harmonic transition-state theory on RPBE//rev-vdW-DF2 gives the reaction Rh(MeCp)(chd)* → Rh(cyclo[C(CH2)CHCHCHCH])(chd)* + H* on Rh(111) precovered with 7.6 O per nm² (1.57 nm² cell, chd: 1,3-cyclohexadiene) (remark: the layer has a lower arrangement that the search missed; the barrier may be too high, as the path starts above the reactants' lowest state; the layer rearranges into a higher form than its reference, and a lower one may exist; the search may have missed a lower arrangement of the layer; any barrier to entering the layer is left out; may be too fast, as any rise to the separated fragments isn't counted) a log10 of the reactive uptake coefficient at 300 °C, excluding site blocking by the layer of -22.3.

harmonic transition-state theory on RPBE//rev-vdW-DF2 predicts that the reaction CH3CH2OH* → CH3CH2O* + H* on Ru(0001) precovered with 9.8 CO per nm² (1.02 nm² cell) (remark: the barrier may be too high, as the path starts above the reactants' lowest state; any barrier to entering the layer is left out) has a log10 of the reactive uptake coefficient at 300 °C, excluding site blocking by the layer of -15.9.

harmonic transition-state theory on rev-vdW-DF2 gives the reaction MoH2(EtCp)2* → MoH2(cyclo[C(CHCH3)CHCHCHCH])(EtCp)* + H* on Mo(110) precovered with 9.1 H per nm² (supercell area of 1.75 nm²) (remark: this method missed its lab check on clean surfaces' barriers; may be too fast, as any rise to the separated fragments isn't counted) a log10 of the reactive uptake coefficient at 300 °C, excluding site blocking by the layer of 0.0.

harmonic transition-state theory on optB88-vdW//rev-vdW-DF2 gives the dissociation of adsorbed CH₃OH into adsorbed CH₃O and H on O-precovered Ir(111) (9.7 O atoms per nm²) (supercell area of 1.03 nm²) (remark: the same calculation in rev-vdW-DF2 missed its lab check on clean surfaces' barriers; the barrier may be too high, as the path starts above the reactants' lowest state; the layer rearranges into a higher form than its reference, and a lower one may exist; the search may have missed a lower arrangement of the layer) a log10 of the reactive uptake coefficient at 300 °C, excluding site blocking by the layer of -10.1.